Computed values

Compound  Symmetry  Case  Functional  Remark  Result
aniline adsorbed on hydroxylated wurtzite ZnO(0001), with 5.6 bridging OH per nm²  -  coverage 0.92 per nm², intact  r2SCAN+rVV10  the slab has an unscreened polarization field; a bond of the surface opens  slab deformation energy 0.71 eV; adsorbate deformation energy 0.05 eV; interaction energy between the distorted adsorbate and distorted surface -2.45 eV; dispersion component of the adsorption energy from the nonlocal correlation functional -0.59 eV
α-phase Al2O3(0001) surface after hydroxylation, with an areal density of bridging OH of 15.3 nm⁻²  -  reaction O-H* + SiH3(NSi2H6) → O-SiH3* + disilazane (first ligand exchange), surface cell area 1.37 nm²  transition-state theory on HSE06-D3(BJ)//r2SCAN+rVV10  r2SCAN+rVV10 missed its lab check on barriers  common logarithm of the rate constant in s⁻¹ for the adsorbed reactant to cross the barrier at 100 °C 2.6; common logarithm of the rate constant in s⁻¹ for the adsorbed reactant to cross the barrier at 200 °C 4.5; common logarithm of the rate constant in s⁻¹ for the adsorbed reactant to cross the barrier at 300 °C 5.7; common logarithm of the rate constant in s⁻¹ for the adsorbed reactant to cross the barrier at 400 °C 6.6
reaction Co(iPr-amd)2* → Co(iPr-amd)* + iPr-amd* on Co/Si-terminated CoSi(100)  -  iPr-amd: N,N'-diisopropylacetamidinate  r2SCAN+rVV10//rev-vdW-DF2  the same calculation in rev-vdW-DF2 missed its lab check; the energy of spin polarization is rev-vdW-DF2's; close to its periodic image, so may depend on the cell's size; may be off by tenths of an eV, from the treatment of spin; may be bound too weakly, as this method favours another spin; the barrier may be far too high, as the path may not begin at the reactant's lowest pose; only an estimate, as no saddle converged; the slab's lower magnetic state isn't used  forward activation barrier from the adsorbed reactant 1.55 eV
rutile TiO2/SiO2 (001) superlattice  -  fully relaxed P21/c cell, repeat of 2 + 1 cation layers, referred to ideal rutile axes, a no longer than b  LDA  the same calculation in r2SCAN+rVV10 missed its lab check; undoped rutile TiO2 comes out much too soft  soft TO mode frequency for E ∥ a 171 1/cm; wavenumber of the soft transverse optical phonon polarised along b 171 1/cm; c-axis soft-mode frequency 272 1/cm; soft-mode fraction of the ionic dielectric tensor component ε_ion,aa 0.42; soft-mode fraction of the ionic dielectric tensor component ε_ion,bb 0.40; fraction of the c-axis ionic permittivity due to the soft mode 0.94
amorphous 1:3:6 indium-gallium-zinc oxide  -  Ga atom (neighbours O at 1.79, 1.84 and 1.87 Å; nearest metal Ga at 2.62 Å; 2.55 Å from the defect) with the most spin in its sphere at an O vacancy (charge +1; the missing O was bonded to 1 Ga and 3 Zn; nearest metals Zn at 2.1 Å, Zn at 2.2 Å, Zn at 2.5 Å, Ga at 2.5 Å and Ga at 3.1 Å)  HSE06 on r2SCAN geometries  a learned potential made the glass; this form is never the stable one in HSE06  s-orbital spin population in the atom's PAW sphere 0.057 electrons; p-electron spin moment of the atom within its PAW sphere 0.109 electrons; d spin density integrated over the atom's PAW sphere 0.021 electrons
α-quartz SiO2  P3221  vacancy of O next to a vacancy of O, charge +1, spin 1/2, about C1 symmetry, nucleus: O with 2 Si at 1.61 to 1.64 Å, 1.64 Å from the atom with the most spin, the lower in isotropic coupling's size of 2 such  HSE06  this charge is never the stable one  atomic p spin population ρ_p (PAW sphere) 0.047 electrons
atomic argon (one atom) on a freestanding monolayer h-BN nanosheet with a single B-site vacancy  -  -  transition-state theory on RPBE-D3(0) on r2SCAN+rVV10 geometries  not checked against measurements; rough, by a factor of ten or more; no tunnelling  log10 k (through-sheet barrier-crossing rate k in s⁻¹ per opening, from gas at 1 bar, 25 °C) -87.0; log10 k (through-sheet barrier-crossing rate k in s⁻¹ per opening, from gas at 1 bar, 400 °C) -35.3
intermediate in the aqueous cleavage of the Si-O bond of Si(OSiH3)2(CH3)-OSiH3 (a cluster model of a low-k organosilicate) by HF2⁻  -  3 further explicit waters, etchant at 1 mol/L, associative path; at this point: adduct  B3LYP-D4/C-PCM  -  Si–O(leaving group) distance 1.847 angstrom; internuclear separation R(Si–F) of the new bond 1.778 angstrom; new bond–leaving group bond angle 176 °
disordered RuO2 layer on Ru(0001), with 3.8 OH per nm² (a model of ruthenium's native oxide)  -  reaction aniline → NHPh* + H* (by N-H scission), 1.57 nm² supercell, gas pressure 10 Pa  transition-state theory on optB88-vdW//r2SCAN+rVV10  r2SCAN+rVV10 missed its lab check on sticking probabilities; its electronic state is in doubt; one patch of a glass that a learned potential made; the product can fall back, so it assumes a further step that takes 1 s; with estimated vibrations  log10 of the net rate per site in s⁻¹ at 150 °C, for this reaction in the absence of competing ones -9.6; log10 of the net rate per site in s⁻¹ at 250 °C, for this reaction in the absence of competing ones -7.6; log10 of the net rate per site in s⁻¹ at 350 °C, for this reaction in the absence of competing ones -7.0; log10 of the net rate per site in s⁻¹ at 450 °C, for this reaction in the absence of competing ones -7.8
cyclo[CH(SiH3)CHCHCHCH] adsorbed on Si-terminated tetragonal MoSi2(112)  -  -  optB88-vdW//rev-vdW-DF2  the same calculation in rev-vdW-DF2 missed its lab check on binding energies  free energy of adsorption with harmonic vibrational contributions at 200 °C and 10 Pa -0.32 eV; free energy of adsorption with harmonic vibrational contributions at 300 °C and 10 Pa -0.03 eV; free energy of adsorption with harmonic vibrational contributions at 400 °C and 10 Pa 0.25 eV
Li_i in a-SiCN:H ([H] = 39 at.%)  -  E_F = E_g/2 above the VBM  PBEsol on r2SCAN geometries  not checked against measurements; the glass is a bond-switching model  q of the most stable charge state 1 e
amorphous In2O3  -  In atom (bonded to 6 O; 2.95 Å from the defect) at interstitial H (charge +1; as a hydroxyl; nearest metals In at 2.5 Å, In at 2.6 Å, In at 2.9 Å, In at 3.1 Å and In at 3.3 Å)  r2SCAN  such values missed their lab check, which had only other elements; a learned potential made the glass; the structure isn't a minimum in HSE06  C_Q (e²qQ/h) of ¹¹⁵In -141 MHz; electric-field-gradient (EFG) asymmetry η 0.33